Simulation summary

Crystal  Symmetry  System  Method  Remark  ¹³C hyperfine A-tensor eigenvalue closest to zero [MHz]  Intermediate-magnitude principal value of the ¹³C hyperfine tensor [MHz]  A(¹³C) principal value (largest in magnitude) [MHz]  Part of the ¹³C hyperfine constant a_iso due to core-electron spin polarization [MHz]
cubic diamond (C)  -  substitutional Cu dopant (Cu_C), charge -2, spin 1/2, about Cs symmetry, nucleus: C with 4 C at 1.52 to 1.55 Å, 3.88 Å from the atom with the most spin  HSE06 hybrid DFT  -  7.38  7.53  10.4  -0.68
4H-SiC  P63mc  B–N complex (B_C–N_C), 4H polytype, charge +1, spin 1/2, on the hexagonal site of C and the quasi-cubic site of C, about C1 symmetry, nucleus: C with 4 Si at 1.88 to 1.93 Å, 3.06 Å from the atom with the most spin  HSE06 hybrid DFT  -  5.52  5.71  37.9  -12.1
corundum (Al2O3)  -  C–H complex (C_Al–H_i), charge -1, spin 1/2, about C1 symmetry, nucleus: C with 1 H at 1.05 Å and 2 O at 1.40 to 1.42 Å, part of the defect and with the most spin  HSE06 hybrid DFT  this charge is never the stable one  366  370  602  -82.0
α-quartz SiO2  P3221  C on Si's site next to a vacancy of O, charge +1, spin 1/2, about C1 symmetry, nucleus: C with 3 O at 1.27 to 1.28 Å, part of the defect, 3.67 Å from the atom with the most spin  HSE06 hybrid DFT  this charge is never the stable one  0.74  -1.22  -1.26  0.12